{"compound": "beta′-Cu₄Ti", "method": "DFT-PBE", "calculated density [g/cc]": 7.86, "decomposition energy ΔE_d (compound minus competing phases) [meV per atom]": 6, "E_coh [eV/atom]": 3.96, "DOS at E_F [per eV per atom]": 0.46}
{"compound": "tetragonal Rb₂S", "space_group": "I4₁/amd", "method": "r2SCAN+rVV10", "calculated density [g/cc]": 2.09, "E_coh [eV/atom]": 2.64, "experiment": "Rb2S (Fm-3m): density = 2.913 g/cm³; Rb2S (antifluorite, Fm-3m): cohesive energy = 189 kcal/mol"}
{"compound": "rock-salt CoO", "method": "r2SCAN+rVV10", "calculated density [g/cc]": 6.64, "E_coh [eV/atom]": 5.03, "experiment": "density = 6.46 g/cm³, cohesive energy = 911.8 kJ/mol (298 K)"}
{"compound": "orthorhombic Co₂Ge", "space_group": "Pnma", "method": "DFT-r2SCAN", "calculated density [g/cc]": 9.30, "decomposition energy ΔE_d (compound minus competing phases) [meV per atom]": 81, "E_coh [eV/atom]": 4.43, "DOS at E_F [per eV per atom]": 0.58, "experiment": "Co2Ge (hexagonal, P63/mmc): density = 8.91 g/cm³"}
{"compound": "Rb3NaCoH6", "space_group": "R-3m", "method": "DFT-r2SCAN", "calculated density [g/cc]": 2.47, "E_coh [eV/atom]": 2.20, "DOS at E_F [per eV per atom]": 0.25}
{"compound": "monoclinic Br₁₀S₂Sr₇", "space_group": "Pm", "method": "DFT-r2SCAN", "calculated density [g/cc]": 4.21, "decomposition energy ΔE_d (compound minus competing phases) [meV per atom]": 88, "E_coh [eV/atom]": 4.01}
{"compound": "hexagonal AuGeHo", "space_group": "P6₃mc", "method": "DFT-PBE", "calculated density [g/cc]": 11.48, "decomposition energy ΔE_d (compound minus competing phases) [meV per atom]": -77, "DOS at E_F [per eV per atom]": 0.14}
{"compound": "monoclinic Cl₇Co₂W", "space_group": "P2/c", "method": "r2SCAN+U+rVV10", "calculated density [g/cc]": 3.49}
{"compound": "cubic BiF₃", "method": "DFT-PBE", "calculated density [g/cc]": 9.12, "decomposition energy ΔE_d (compound minus competing phases) [meV per atom]": 269, "E_coh [eV/atom]": 3.65, "experiment": "density = 8.3 g/cm³ (cubic, 298 K); BiF3 (phase not stated): cohesive energy = 3.47 eV per atom (heats of formation)"}
{"compound": "monoclinic Br₂NbO", "space_group": "C2", "method": "r2SCAN+rVV10", "calculated density [g/cc]": 4.89, "decomposition energy ΔE_d (compound minus competing phases) [meV per atom]": -40, "E_coh [eV/atom]": 4.92}
{"compound": "cubic H₃Ti₂", "space_group": "Pn3̄m", "method": "DFT-r2SCAN", "calculated density [g/cc]": 3.95, "decomposition energy ΔE_d (compound minus competing phases) [meV per atom]": 7, "E_coh [eV/atom]": 3.76, "DOS at E_F [per eV per atom]": 0.59}
{"compound": "hexagonal IrOs₃Zr₂", "space_group": "P6₃/mmc", "method": "DFT-PBE", "calculated density [g/cc]": 15.42, "E_coh [eV/atom]": 7.98, "DOS at E_F [per eV per atom]": 0.60}